Relaxed structures from a DFT study of interstitial Na at the 90° Shockley partial in Si (Fd-3m)

They can include metastable forms and reference structures, such as a clean host or a free molecule. Learned potentials proposed many of the starting structures, and made any amorphous part.

The defect in the dipole's cell (NaSi576, charge +1), relaxed in r2SCAN:
577
Lattice="18.8602 -18.9094 0.0129 21.0645 18.9094 -0.0214 0 0 15.3992" pbc="T T T"
Si 19.655 -16.149 0.013
Si 21.84 -15.346 0.017
Si 15.078 -12.992 0.011
Si 21.744 -12.99 0.012
Si 17.3 -12.199 0.015
Si 23.928 -12.16 0.012
Si 10.549 -9.861 0.014
Si 17.264 -9.835 0.011
Si 23.9 -9.819 0.008
Si 19.489 -9.051 0.011
Si 19.516 -6.692 0.011
Si 26.126 -6.699 0
Si 8.26 -5.884 0.009
Si 15.069 -5.896 0.004
Si 21.743 -5.903 0.007
Si 28.34 -5.933 0.023
Si 28.383 -3.587 0.03
Si 15.165 -3.53 0.004
Si 21.842 -3.545 0.007
Si 3.686 -2.759 0.019
Si 17.438 -2.756 0.004
Si 24.076 -2.757 -0.003
Si 17.731 -0.406 0.012
Si 1.097 0.397 0.025
Si 20.253 2.748 0.005
Si 34.028 2.71 -0.001
Si 7.343 2.79 0.001
Si 13.743 2.895 0.017
Si 22.502 3.545 0.004
Si 15.952 3.607 0.007
Si 36.237 3.554 0
Si 29.354 5.85 0.01
Si 16.014 5.942 0.01
Si 22.613 5.903 0.003
Si 31.608 6.647 -0.009
Si 18.224 6.712 0.004
Si 24.857 6.678 0.005
Si 24.891 9.045 0.002
Si 11.644 9.063 -0.008
Si 18.248 9.058 0.006
Si 13.849 9.827 0.027
Si 20.456 9.847 -0.002
Si 27.127 9.827 0.013
Si 20.425 12.202 -0.004
Si 27.104 12.203 0.001
Si 16.021 12.941 -0.008
Si 22.634 12.993 -0.005
Si 22.543 15.351 -0.008
Si 18.108 16.131 -0.008
Si 3.359 -0.399 0.079
Si 7.633 0.427 0.071
Si 13.827 12.16 0.061
Si 30.599 -2.851 0.162
Si 13.347 0.614 0.263
Si 31.135 -0.603 0.672
Si 11.135 0.617 1.255
Si 33.375 -0.605 1.672
Si 11.719 -3.424 1.805
Si 10.579 2.868 1.76
Si 16.351 -16.144 1.927
Si 18.548 -15.34 1.939
Si 18.432 -12.985 1.936
Si 25.027 -12.959 1.923
Si 13.905 -12.251 1.934
Si 20.638 -12.196 1.936
Si 13.894 -9.858 1.928
Si 20.599 -9.841 1.932
Si 27.187 -9.819 1.907
Si 16.135 -9.06 1.938
Si 29.405 -9.095 1.927
Si 9.43 -9.042 1.941
Si 22.806 -9.044 1.934
Si 29.399 -6.776 1.934
Si 16.165 -6.684 1.94
Si 22.827 -6.696 1.932
Si 9.435 -6.637 1.929
Si 18.411 -5.907 1.937
Si 25.042 -5.919 1.926
Si 11.687 -5.824 1.869
Si 25.118 -3.569 1.926
Si 4.838 -3.536 1.949
Si 18.512 -3.543 1.94
Si 33.751 -2.9 1.936
Si 20.762 -2.752 1.93
Si 14.055 -2.701 1.908
Si 27.518 -0.459 1.872
Si 21.033 -0.4 1.912
Si 23.301 0.39 1.861
Si 37.738 0.406 1.903
Si 23.61 2.739 1.917
Si 4.082 2.76 1.933
Si 16.963 2.756 1.937
Si 32.746 3.408 1.905
Si 19.189 3.547 1.933
Si 25.904 3.492 1.912
Si 6.232 3.608 1.905
Si 12.712 3.731 1.922
Si 32.722 5.819 1.919
Si 19.295 5.902 1.929
Si 25.983 5.868 1.919
Si 12.735 6.039 1.932
Si 14.949 6.741 1.936
Si 21.519 6.697 1.928
Si 8.345 6.768 1.862
Si 28.266 9.029 1.937
Si 14.954 9.068 1.947
Si 21.555 9.057 1.927
Si 17.153 9.848 1.931
Si 23.78 9.845 1.925
Si 17.12 12.191 1.929
Si 23.757 12.21 1.924
Si 19.314 12.982 1.922
Si 25.981 13.007 1.926
Si 19.223 15.331 1.911
Si 21.406 16.14 1.916
Si 21.103 18.5 1.922
Si 31.592 -6.011 2.024
Si 27.335 -2.814 1.955
Si 7.06 -2.707 1.956
Si 14.527 -0.372 2.009
Si 4.486 0.414 2
Si 16.743 0.402 1.961
Si 30.299 2.684 1.971
Si 28.245 6.628 1.958
Si 31.573 -3.685 2.093
Si 6.798 -0.34 2.107
Si 29.689 0.322 2.257
Si 11.233 -0.342 3.462
Si 34.393 0.326 3.703
Na 31.841 1.187 3.69
Si 9.471 3.684 3.695
Si 26.089 -9.073 3.84
Si 12.777 -9.031 3.846
Si 12.792 -6.631 3.824
Si 24.064 -2.763 3.849
Si 10.659 -2.649 3.753
Si 24.264 -0.408 3.825
Si 36.661 -0.44 3.796
Si 1.114 0.404 3.848
Si 26.476 0.37 3.781
Si 34.084 2.748 3.814
Si 13.684 2.783 3.827
Si 22.517 3.541 3.844
Si 36.288 3.564 3.833
Si 22.625 5.904 3.847
Si 9.452 6.009 3.764
Si 24.871 6.683 3.842
Si 24.909 9.059 3.845
Si 20.417 12.192 3.849
Si 27.147 12.251 3.846
Si 22.623 12.983 3.847
Si 22.525 15.339 3.842
Si 18.127 16.12 3.842
Si 19.658 -16.146 3.869
Si 21.842 -15.341 3.87
Si 15.081 -12.988 3.857
Si 21.739 -12.991 3.862
Si 17.305 -12.202 3.86
Si 23.93 -12.194 3.857
Si 10.547 -9.868 3.862
Si 23.89 -9.852 3.856
Si 17.268 -9.841 3.858
Si 19.492 -9.057 3.858
Si 19.519 -6.699 3.857
Si 26.087 -6.746 3.851
Si 28.302 -6.048 3.856
Si 15.053 -5.87 3.863
Si 21.742 -5.906 3.856
Si 8.323 -5.805 3.863
Si 28.316 -3.742 3.867
Si 21.839 -3.552 3.852
Si 34.825 -3.61 3.884
Si 15.124 -3.492 3.869
Si 8.312 -3.389 3.854
Si 3.66 -2.768 3.865
Si 17.417 -2.743 3.866
Si 3.344 -0.407 3.871
Si 17.717 -0.393 3.922
Si 13.429 0.426 3.901
Si 19.987 0.397 3.872
Si 20.266 2.748 3.854
Si 26.968 2.695 3.876
Si 7.298 2.893 3.857
Si 15.9 3.555 3.857
Si 29.354 5.824 3.916
Si 15.991 5.907 3.86
Si 31.606 6.636 3.855
Si 18.206 6.689 3.853
Si 11.643 6.775 3.853
Si 18.237 9.039 3.851
Si 11.639 9.095 3.86
Si 13.857 9.818 3.879
Si 20.445 9.837 3.852
Si 27.149 9.859 3.854
Si 13.842 12.141 3.913
Si 16.022 12.956 3.865
Si 30.45 -2.879 4.026
Si 29.307 3.422 3.982
Si 7.707 0.603 4.123
Si 29.829 -0.648 4.543
Si 9.909 0.608 5.124
Si 27.638 -0.626 5.533
Si 10.446 2.852 5.628
Si 11.709 -3.435 5.738
Si 33.425 -0.433 5.727
Si 37.73 0.399 5.728
Si 8.359 6.748 5.715
Si 16.324 -16.153 5.799
Si 18.528 -15.352 5.796
Si 18.421 -12.994 5.791
Si 25.026 -12.944 5.796
Si 13.946 -12.206 5.784
Si 20.629 -12.206 5.789
Si 20.588 -9.851 5.786
Si 13.916 -9.829 5.77
Si 27.194 -9.828 5.761
Si 22.796 -9.062 5.78
Si 29.4 -9.065 5.795
Si 9.429 -9.048 5.789
Si 16.152 -9.047 5.781
Si 16.179 -6.68 5.778
Si 22.811 -6.717 5.782
Si 29.395 -6.744 5.804
Si 9.434 -6.646 5.785
Si 25.021 -5.95 5.777
Si 31.6 -6 5.845
Si 18.423 -5.906 5.781
Si 11.681 -5.832 5.763
Si 4.822 -3.553 5.781
Si 25.073 -3.617 5.78
Si 18.526 -3.547 5.78
Si 27.282 -2.912 5.774
Si 20.775 -2.752 5.78
Si 33.705 -2.797 5.785
Si 7.03 -2.71 5.771
Si 14.016 -2.695 5.818
Si 21.051 -0.402 5.792
Si 4.324 0.408 5.823
Si 16.584 0.408 5.845
Si 23.287 0.403 5.776
Si 4.086 2.772 5.783
Si 16.951 2.75 5.784
Si 23.589 2.752 5.78
Si 19.185 3.54 5.776
Si 25.862 3.528 5.781
Si 32.881 3.507 5.784
Si 6.241 3.63 5.801
Si 12.658 3.585 5.754
Si 12.703 5.93 5.763
Si 19.293 5.899 5.777
Si 25.968 5.894 5.778
Si 32.787 5.883 5.771
Si 14.915 6.697 5.785
Si 21.52 6.688 5.773
Si 28.224 6.665 5.809
Si 14.937 9.037 5.801
Si 21.555 9.048 5.774
Si 28.257 9.051 5.785
Si 17.144 9.816 5.777
Si 23.78 9.833 5.772
Si 17.123 12.158 5.775
Si 23.753 12.197 5.769
Si 19.31 12.98 5.775
Si 25.973 12.992 5.77
Si 19.228 15.336 5.775
Si 21.413 16.143 5.77
Si 21.127 18.507 5.752
Si 31.576 -3.676 5.898
Si 6.532 -0.375 5.883
Si 14.262 -0.333 5.947
Si 30.632 2.683 5.923
Si 31.183 0.329 6.232
Si 9.816 -0.373 7.309
Si 10.409 -2.682 7.596
Si 24.436 -0.413 7.643
Si 26.756 0.333 7.551
Si 34.52 0.372 7.615
Si 9.467 3.676 7.587
Si 9.443 5.999 7.642
Si 19.653 -16.149 7.722
Si 21.839 -15.346 7.721
Si 15.078 -12.993 7.715
Si 21.743 -12.99 7.714
Si 17.299 -12.2 7.716
Si 23.927 -12.161 7.712
Si 10.551 -9.864 7.714
Si 17.264 -9.835 7.712
Si 23.899 -9.82 7.709
Si 12.786 -9.052 7.697
Si 19.489 -9.051 7.711
Si 26.107 -9.04 7.686
Si 12.814 -6.666 7.674
Si 19.516 -6.692 7.711
Si 26.123 -6.701 7.701
Si 8.26 -5.884 7.709
Si 15.069 -5.896 7.705
Si 21.744 -5.903 7.709
Si 28.336 -5.937 7.725
Si 28.376 -3.593 7.735
Si 34.81 -3.635 7.688
Si 8.187 -3.511 7.698
Si 15.165 -3.53 7.704
Si 21.844 -3.544 7.709
Si 3.685 -2.759 7.721
Si 17.438 -2.756 7.705
Si 24.079 -2.756 7.703
Si 17.731 -0.406 7.713
Si 36.73 -0.416 7.668
Si 1.097 0.398 7.737
Si 19.968 0.399 7.696
Si 20.253 2.748 7.706
Si 27.012 2.692 7.665
Si 34.027 2.706 7.718
Si 7.343 2.79 7.701
Si 13.743 2.896 7.716
Si 22.502 3.545 7.705
Si 15.951 3.607 7.706
Si 36.236 3.553 7.707
Si 29.361 5.838 7.72
Si 16.014 5.942 7.709
Si 22.613 5.903 7.703
Si 31.611 6.642 7.698
Si 11.647 6.741 7.683
Si 18.224 6.712 7.703
Si 24.858 6.678 7.705
Si 24.891 9.045 7.702
Si 11.643 9.063 7.692
Si 18.247 9.058 7.706
Si 13.848 9.827 7.726
Si 20.456 9.847 7.699
Si 27.127 9.828 7.713
Si 20.425 12.202 7.7
Si 27.104 12.203 7.7
Si 16.021 12.94 7.69
Si 22.633 12.993 7.696
Si 22.543 15.351 7.696
Si 18.108 16.13 7.692
Si 3.359 -0.399 7.784
Si 7.633 0.427 7.771
Si 29.316 3.442 7.762
Si 13.826 12.16 7.759
Si 30.593 -2.872 7.865
Si 13.347 0.614 7.962
Si 31.138 -0.642 8.408
Si 11.135 0.617 8.954
Si 33.351 -0.612 9.376
Si 11.719 -3.424 9.505
Si 10.579 2.868 9.459
Si 16.333 -16.147 9.643
Si 18.533 -15.343 9.644
Si 18.428 -12.987 9.638
Si 25.027 -12.959 9.623
Si 13.9 -12.254 9.637
Si 20.635 -12.197 9.636
Si 13.894 -9.862 9.629
Si 20.599 -9.841 9.633
Si 27.187 -9.82 9.608
Si 16.134 -9.062 9.639
Si 29.405 -9.097 9.627
Si 9.431 -9.042 9.64
Si 22.806 -9.043 9.634
Si 29.399 -6.778 9.635
Si 16.165 -6.686 9.641
Si 22.832 -6.693 9.632
Si 9.436 -6.637 9.628
Si 18.411 -5.907 9.637
Si 25.047 -5.912 9.627
Si 11.687 -5.824 9.568
Si 25.134 -3.56 9.629
Si 4.837 -3.536 9.649
Si 18.513 -3.544 9.64
Si 33.751 -2.903 9.634
Si 20.763 -2.752 9.631
Si 14.055 -2.701 9.607
Si 21.036 -0.4 9.613
Si 27.604 -0.433 9.588
Si 23.306 0.39 9.565
Si 37.714 0.402 9.618
Si 23.612 2.739 9.617
Si 4.083 2.76 9.635
Si 16.962 2.757 9.636
Si 32.735 3.388 9.628
Si 19.187 3.548 9.632
Si 25.906 3.492 9.615
Si 6.232 3.608 9.605
Si 12.712 3.731 9.621
Si 32.724 5.803 9.619
Si 19.294 5.903 9.629
Si 25.985 5.868 9.619
Si 12.735 6.038 9.631
Si 14.949 6.741 9.635
Si 21.518 6.698 9.627
Si 8.344 6.767 9.562
Si 28.266 9.031 9.636
Si 14.953 9.069 9.647
Si 21.554 9.057 9.627
Si 17.152 9.849 9.63
Si 23.779 9.845 9.625
Si 17.118 12.192 9.629
Si 23.757 12.21 9.624
Si 19.31 12.987 9.624
Si 25.98 13.008 9.625
Si 19.215 15.337 9.618
Si 21.4 16.141 9.617
Si 21.087 18.5 9.627
Si 31.593 -6.017 9.725
Si 27.351 -2.79 9.661
Si 7.06 -2.707 9.656
Si 14.526 -0.372 9.709
Si 4.487 0.414 9.703
Si 16.742 0.403 9.66
Si 30.386 2.644 9.731
Si 28.246 6.631 9.659
Si 31.577 -3.694 9.799
Si 6.798 -0.34 9.808
Si 29.797 0.341 10.035
Si 11.233 -0.342 11.161
Si 34.259 0.338 11.388
Si 9.471 3.684 11.395
Si 26.09 -9.07 11.539
Si 12.777 -9.031 11.545
Si 12.792 -6.631 11.523
Si 24.069 -2.761 11.548
Si 10.659 -2.649 11.453
Si 24.284 -0.407 11.523
Si 36.571 -0.419 11.489
Si 1.108 0.404 11.546
Si 26.502 0.369 11.476
Si 33.992 2.704 11.524
Si 13.684 2.784 11.527
Si 22.514 3.542 11.54
Si 36.216 3.533 11.535
Si 22.624 5.905 11.545
Si 9.452 6.008 11.464
Si 24.87 6.685 11.54
Si 24.909 9.06 11.544
Si 20.414 12.194 11.549
Si 27.147 12.253 11.545
Si 22.622 12.984 11.546
Si 22.522 15.34 11.541
Si 18.111 16.144 11.541
Si 19.654 -16.147 11.568
Si 21.839 -15.342 11.57
Si 15.069 -13.01 11.556
Si 21.738 -12.992 11.562
Si 17.292 -12.213 11.56
Si 23.93 -12.194 11.557
Si 10.548 -9.87 11.561
Si 23.891 -9.851 11.555
Si 17.264 -9.848 11.558
Si 19.489 -9.061 11.557
Si 19.519 -6.701 11.556
Si 26.091 -6.743 11.55
Si 28.306 -6.042 11.555
Si 15.053 -5.87 11.563
Si 21.743 -5.906 11.555
Si 8.323 -5.804 11.562
Si 28.328 -3.736 11.566
Si 21.843 -3.551 11.551
Si 34.821 -3.614 11.585
Si 15.124 -3.492 11.569
Si 8.313 -3.389 11.553
Si 3.658 -2.768 11.564
Si 17.416 -2.742 11.566
Si 3.34 -0.407 11.57
Si 17.715 -0.393 11.62
Si 13.429 0.426 11.6
Si 19.984 0.398 11.57
Si 20.264 2.749 11.553
Si 26.978 2.696 11.573
Si 7.3 2.893 11.556
Si 15.899 3.556 11.557
Si 29.355 5.823 11.612
Si 15.991 5.908 11.559
Si 31.607 6.636 11.551
Si 18.206 6.69 11.552
Si 11.643 6.774 11.552
Si 18.236 9.04 11.551
Si 11.639 9.093 11.56
Si 13.856 9.816 11.58
Si 20.444 9.838 11.552
Si 27.147 9.862 11.551
Si 13.842 12.138 11.614
Si 16.02 12.954 11.565
Si 30.461 -2.871 11.73
Si 29.317 3.424 11.671
Si 7.709 0.603 11.823
Si 29.901 -0.621 12.241
Si 9.91 0.608 12.824
Si 27.682 -0.62 13.22
Si 10.447 2.852 13.328
Si 11.709 -3.434 13.438
Si 33.414 -0.433 13.419
Si 37.705 0.395 13.406
Si 8.359 6.749 13.414
Si 21.11 18.508 13.443
Si 16.308 -16.155 13.483
Si 18.516 -15.355 13.491
Si 18.418 -12.997 13.488
Si 25.026 -12.944 13.495
Si 13.944 -12.204 13.48
Si 20.626 -12.207 13.487
Si 20.588 -9.852 13.485
Si 13.916 -9.829 13.468
Si 27.195 -9.828 13.46
Si 22.796 -9.061 13.479
Si 29.4 -9.066 13.495
Si 9.429 -9.046 13.486
Si 16.151 -9.047 13.48
Si 16.179 -6.68 13.477
Si 22.813 -6.715 13.481
Si 29.396 -6.744 13.503
Si 9.434 -6.645 13.484
Si 31.6 -6.001 13.547
Si 18.423 -5.906 13.479
Si 25.024 -5.946 13.475
Si 11.681 -5.832 13.462
Si 4.822 -3.553 13.479
Si 25.082 -3.611 13.477
Si 18.526 -3.547 13.478
Si 27.292 -2.901 13.469
Si 20.774 -2.752 13.477
Si 33.704 -2.795 13.487
Si 7.03 -2.71 13.47
Si 14.015 -2.695 13.517
Si 21.05 -0.402 13.487
Si 4.325 0.407 13.52
Si 16.583 0.409 13.544
Si 23.285 0.404 13.465
Si 4.087 2.772 13.48
Si 16.95 2.751 13.484
Si 23.586 2.753 13.475
Si 19.184 3.541 13.475
Si 25.857 3.53 13.469
Si 32.861 3.513 13.477
Si 6.242 3.631 13.499
Si 12.659 3.585 13.454
Si 12.703 5.93 13.463
Si 19.292 5.9 13.476
Si 25.966 5.896 13.475
Si 32.787 5.885 13.469
Si 14.915 6.697 13.485
Si 21.52 6.688 13.472
Si 28.22 6.673 13.498
Si 14.937 9.036 13.501
Si 21.555 9.048 13.473
Si 28.256 9.056 13.482
Si 17.144 9.817 13.478
Si 23.78 9.833 13.471
Si 17.122 12.159 13.475
Si 23.752 12.198 13.467
Si 19.307 12.986 13.472
Si 25.973 12.992 13.469
Si 19.22 15.343 13.467
Si 21.408 16.145 13.468
Si 31.579 -3.678 13.6
Si 6.532 -0.375 13.582
Si 14.262 -0.333 13.646
Si 30.638 2.679 13.572
Si 31.23 0.374 13.879
Si 9.816 -0.374 15.008
Si 26.742 0.332 15.219
Si 10.409 -2.682 15.295
Si 24.426 -0.413 15.332
Si 34.527 0.375 15.298
Si 9.467 3.676 15.287
Si 9.443 5.999 15.341
Si 12.786 -9.051 15.395
Si 26.108 -9.038 15.385
Si 12.814 -6.666 15.373
Si 34.81 -3.632 15.387
Si 8.187 -3.511 15.397
Si 36.735 -0.414 15.363
Si 19.968 0.399 15.392
Si 26.997 2.693 15.355
Si 29.295 3.459 15.385
Si 11.647 6.741 15.383
